Calculated properties

Co1 Pt2 W1 (space group Cmcm, #63) was studied in MS1 (remark: doubtful: it includes the strain energy of another functional's geometry), where its ΔH_f equals -0.3 eV/atom.

Cu1 F4 Pb1 (space group C2/m, #12) was studied in PBEsol+SOC, where its magnetic moment equals 0.2 μB per atom.

Within DFT-PBEsol, Ir1 Li2 Mg1 (space group F-43m, #216) (remark: doubtful) is found to have a Fermi velocity averaged over the Fermi surface of 6.097 10⁵ m/s.

Within DFT (LDA), Hf4 Ir1 Ni3 (space group R-3m, #166) is found to have an electronic density of states near the Fermi level (within about 0.2 eV) of 0.952 states/eV per atom.

La12Ga3Al (space group P4/mmm) was studied in DFT-HSE06, where its calculated band-gap energy equals 0.0 eV.

Ge1 Mo1 V2 (space group Ama2, #40) was studied in PET-OMat-S (machine-learned potential), where its lowest Γ-point phonon frequency excluding acoustic modes (imaginary reported as negative) equals 131.3 cm⁻¹.

Cl3 Cs1 Ta1 (space group P6_3/mmc, #194) was studied in PET-OMat-S (machine-learned potential), where its bulk elastic modulus equals 26 GPa.

Within DFT-PBEsol, HfScIr2 (space group P42/mmc) (+1.2% uniaxial strain along [100]) is found to have a cell volume per atom of 17 A^3/atom.

Within r²SCAN+rVV10, Pd6AgAuZn4 (space group I4/mmm) is found to have an electronic density of states near the Fermi level (within about 0.4 eV) of 0.230 states/eV per atom.

C4 Ta5 Zr1 (space group P3m1, #156) was studied in DFT-PBEsol, where its ΔH_f equals -0.5 eV/atom.

Within GW (G₀W₀@PBEsol), Al4 B1 Ga1 P6 (space group Cm, #8) (uniaxial [010] strain of +2%) is found to have a calculated E_g^dir of 1.802 eV.

Co1 Rh8 (space group I4/mmm, #139) (under an applied pressure of 8 GPa) was studied in DFT-PBEsol (remark: doubtful), where its highest spin moment of any atom equals 1.338 μB.

Ge1 Ir1 Pd1 (space group P4/nmm, #129) was studied in DFT-r2SCAN, where its cell volume per atom equals 16 A^3/atom.

Within DFT-HSE06, O10 Sr4 Zr3 (space group I4/mmm, #139) (uniaxial [100] strain of +3%) is found to have a calculated band-gap energy of 4.7 eV.

Within r²SCAN+D3(BJ), Pt2 Se5 Te3 V2 (space group P3m1, #156) (FM) (remark: doubtful: it includes the strain energy of another functional's geometry) is found to have a ΔH_f of -0.5 eV/atom.

L10 manganese aluminum was studied in DFT-HSE06 (remark: doubtful), where its cell volume per atom equals 15 A^3/atom.